Computed values

Calculations on Ga on Ge's site next to interstitial O in diamond-cubic Ge [Fd-3m] (at the measured lattice, charge -1, atom: Ge with 1 O at 1.81 Å, 1 Ga at 2.41 Å and 2 Ge at 2.42 Å, 1.8 Å from the defect) with r2SCAN ΔSCF (remark: such values missed their lab check; one k-point can split like atoms by about 0.3 eV) yield an initial-state term of ΔE_B(Ge 2p) (defective minus perfect crystal) of -0.57 eV and a screening contribution to the Ge 2p binding-energy shift with respect to the pristine crystal of 0.23 eV.
Calculations on a Ge atom (bonded to 3 Si at 2.39 to 2.47 Å; 2.0 Å from the defect's centre; 6.6 Å into the Si0.75Ge0.25 from the interface) at a Ge vacancy (charge -1; spin moment 1 μB; 7.7 Å into the Si0.75Ge0.25 from the interface) in a stack of SiO2 on Si0.75Ge0.25(001) strained to Si with PBEsol ΔSCF on HSE06 geometries (remark: atoms' shifts narrowly missed their lab check; one small model of the interface; the alloy is an ordered stand-in) yield an initial-state part of ΔE_B(Ge 2p) w.r.t. the mean E_B of interior sites in Si0.75Ge0.25 with the defect absent of -0.51 eV and a contribution of final-state effects to the germanium 2p XPS peak shift from the mean position inside the Si0.75Ge0.25 without the defect of -0.17 eV.